First-principles data

Ag6MgF12 (R-3) by r2SCAN => Wulff shape elongation 1.3, flatness of the equilibrium crystal shape 1, relative area of the most exposed facet family in the Wulff construction 41 %, weighted surface energy γ̄ (Wulff shape) 0.33 J m⁻², 5 nm particle formation energy -1.630 eV/atom, equilibrium morphology sphericity 0.92
orthorhombic SbSe2 (Cmc21) by r²SCAN+rVV10 => Wulff shape elongation 1.33, 5 nm particle formation energy -0.169 eV/atom
hexagonal Al6RbSi2F27 (P63/mmc) by r2SCAN => Wulff shape elongation 1, flatness of the equilibrium crystal shape 3.2, relative area of the most exposed facet family in the Wulff construction 62 %, weighted surface energy γ̄ (Wulff shape) 0.35 J m⁻², 5 nm particle formation energy -3.626 eV/atom, equilibrium morphology sphericity 0.74
monoclinic Sc6AsSe5 (C2/m) by r²SCAN+rVV10 => Wulff shape elongation 1, flatness of the equilibrium crystal shape 1, relative area of the most exposed facet family in the Wulff construction 67 %, weighted surface energy γ̄ (Wulff shape) 0.72 J m⁻², 5 nm particle formation energy -1.693 eV/atom